CsTaAs<sub>2</sub>O<sub>8</sub> (C2/m, monoclinic) by PBEsol -> volume 18.0 Å³ per atom
InAl2AsSb2 (Imm2) by PET-OMat-S (machine-learned potential) -> volume 29.8 Å³ per atom
Ti2NbIn (Fm-3m) by PBEsol -> volume 17.4 Å³ per atom
Ta<sub>4</sub>ReWMn<sub>2</sub> (Pmm2, orthorhombic) by HSE06 -> volume 15.4 Å³ per atom
Ba<sub>4</sub>MgIn (P4/mmm, tetragonal) by r2SCAN+SOC -> volume 49.2 Å³ per atom
In<sub>2</sub>Al<sub>2</sub>As<sub>3</sub>Sb (Cm, monoclinic) by SevenNet-l3i5+D3(BJ) (machine-learned potential) -> volume 27.0 Å³ per atom
ScLaSe<sub>3</sub> (P2<sub>1</sub>/m, monoclinic) by HSE06 -> volume 27.3 Å³ per atom
InGaS<sub>3</sub> (Cmc2<sub>1</sub>, orthorhombic) by r2SCAN+D3(BJ) -> volume 22.2 Å³ per atom
Cs<sub>4</sub>Na<sub>2</sub>Li<sub>2</sub>Te<sub>3</sub>Se (Fmm2, orthorhombic) by PBEsol -> volume 35.3 Å³ per atom
CuZn<sub>8</sub> (I4/mmm, tetragonal) by PBEsol -> volume 13.6 Å³ per atom
Na<sub>2</sub>LiCa<sub>6</sub>N<sub>3</sub>Te<sub>3</sub> (C2/m, monoclinic) by r²SCAN -> volume 21.6 Å³ per atom
D03 WTa3 (Fm-3m) by EAM (force field) -> volume 17.3 Å³ per atom